crystal; case; functional; remark; 0/-1 trap level above the In0.5Ga0.5As valence band edge [eV]; thermodynamic transition level (0/-1), energy below the conduction band edge of In0.5Ga0.5As [eV]; (0/-1) charge transition level above the VBM of amorphous Al2O3 [eV]; E_C − E_t (0/-1, a-Al2O3) [eV]
interstitial O near the Al2O3/As-terminated In0.5Ga0.5As(001) interface; 3.1 Å into the In0.5Ga0.5As from interface 1, the upper As-terminated (001) face of In0.5Ga0.5As against Al2O3, bonded to 1 As + 1 Ga at charge 0, bonded to 1 Al + 1 Ga at charge -2; HSE06; "one site in one model; one charge is only metastable; not converged with the cell's size; its depth differs with its charge; this method missed its lab check"; 0.78; -0.26; 4.85; 0.59